We ran r²SCAN on TaV3Co4Ge4 (Cc) and found that its density of states within about 0.4 eV of the Fermi level is 0.710 states/eV per atom and its energy relative to the Pm order is 2.634 meV/atom.
When NiMgO2 (P4/mmm, tetragonal) is calculated with rev-vdW-DF2, the density of states within about 0.4 eV of the Fermi level is 0.451 states/eV per atom, the spin polarisation near the Fermi level is -8.27 % and the largest spin moment on one atom is 0.298 μB.
We ran GGA-PBEsol on WNb2Hf2C5 (R-3m, rhombohedral) and found that its density of states within about 0.4 eV of the Fermi level is 0.276 states/eV per atom and its energy relative to the R3m order with 20% unlike pairs is -24.78 meV/atom.
When OsBaGeO6 (P-31m, trigonal) is calculated with GGA-PBEsol, the density of states within about 0.4 eV of the Fermi level is 0.801 states/eV per atom and the energy relative to the P312 order is 120.8 meV/atom.
When WScMg2O6 (R3, rhombohedral) (ordered, space group R3, 100% unlike pairs) is calculated with WC, the density of states within about 0.4 eV of the Fermi level is 0.543 states/eV per atom.
We ran HSE on Au2Cr (I4/mmm, tetragonal) and found that its density of states within about 0.4 eV of the Fermi level is 0.269 states/eV per atom and its largest spin moment on one atom is 3.924 μB.
We ran mBEEF on PdScLiGe (P4/nmm, tetragonal) (remark: doubtful) and found that its density of states within about 0.4 eV of the Fermi level is 0.409 states/eV per atom.
When IrY4Te3 (I4/mmm, tetragonal) is calculated with optB88-vdW, the density of states within about 0.4 eV of the Fermi level is 0.742 states/eV per atom.
We ran GGA-PBEsol on RuTiSi (Pnma, orthorhombic) (+2% uniaxial strain parallel to [010]) (remark: doubtful: the average over energy may be far from the value at the Fermi level itself, and can even change the other way) and found that its density of states within about 0.4 eV of the Fermi level is 0.560 states/eV per atom.
When Ta2Nb4As3P3 (Cm) is calculated with HSE, the density of states within about 0.4 eV of the Fermi level is 0.148 states/eV per atom.
We ran BEEF-vdW on NiTiSrAs2 (C2, monoclinic) and found that its density of states within about 0.4 eV of the Fermi level is 0.662 states/eV per atom, its spin polarisation near the Fermi level is 1.23 % and its largest spin moment on one atom is 0.195 μB.
We ran optB88-vdW on Zr3VSi4C8 (P1) and found that its density of states within about 0.4 eV of the Fermi level is 0.222 states/eV per atom.
We ran GAM on NiIrPtSi3 (Pm, monoclinic) and found that its density of states within about 0.4 eV of the Fermi level is 0.221 states/eV per atom.
When MnGe2 (I4/mcm) is calculated with r²SCAN, the density of states within about 0.4 eV of the Fermi level is 0.452 states/eV per atom, the spin polarisation near the Fermi level is -16.33 % and the largest spin moment on one atom is 2.477 μB.
When ordered Zr6Al0.5Ga0.5O (R-3, rhombohedral) is calculated with OFR2, the density of states within about 0.4 eV of the Fermi level is 0.887 states/eV per atom.
We ran HSE06+D3(BJ) on TaNbSe (I4mm) and found that its density of states within about 0.4 eV of the Fermi level is 0.473 states/eV per atom.
We ran r²SCAN on HfZr3Mo2Si4 (Imma) and found that its density of states within about 0.4 eV of the Fermi level is 0.359 states/eV per atom and its energy relative to the Amm2 order is 0.069 meV/atom.
We ran PBEsol+SOC on NiFePt10 (P2/m, monoclinic) (remark: not the ground state) and found that its density of states within about 0.4 eV of the Fermi level is 1.144 states/eV per atom, its largest spin moment on one atom is 3.197 μB and its largest orbital moment on one atom, in size is 0.071 μB.
When SrMg2Ir4Si4 (I-42m) (at 5 GPa) is calculated with MS0, the density of states within about 0.4 eV of the Fermi level is 0.378 states/eV per atom.
We ran r²SCAN on Co6GaAl5 (Cmmm) (+0.5% biaxial strain in the (001) plane) and found that its density of states within about 0.4 eV of the Fermi level is 0.477 states/eV per atom, its energy relative to the unstrained cell is 0.648 meV/atom and its mean in-plane stress, positive in tension is 1.800 GPa.
When Ni6Rh3V2Ta (C2/m, monoclinic) is calculated with GGA-PBEsol, the density of states within about 0.4 eV of the Fermi level is 0.921 states/eV per atom.
We ran WC on MnAl (P4/mmm, tetragonal) (+2.4% biaxial (001) strain at constant perpendicular cell length) (remark: not the ground state) and found that its density of states within about 0.4 eV of the Fermi level is 1.457 states/eV per atom and its largest spin moment on one atom is 1.832 μB. When unstrained MnAl (τ, P4/mmm) is measured, the ordered moment is 1.94 μB (for Mn).
When GaCo5C2 (Immm, orthorhombic) (+1% biaxial (001) strain at constant perpendicular cell length) is calculated with r²SCAN (remark: doubtful: the cell isn't fully relaxed), the density of states within about 0.4 eV of the Fermi level is 0.615 states/eV per atom, the spin polarisation near the Fermi level is -2.41 %, the largest spin moment on one atom is 1.905 μB, the energy relative to the unstrained cell is 3.998 meV/atom and the mean in-plane stress, positive in tension is 3.871 GPa.
When PdSiTe (Pca2_1, orthorhombic) (under biaxial strain of +2% in the (100) plane) is calculated with TM (remark: doubtful: the average over energy may be far from the value at the Fermi level itself, and can even change the other way), the density of states within about 0.4 eV of the Fermi level is 0.229 states/eV per atom.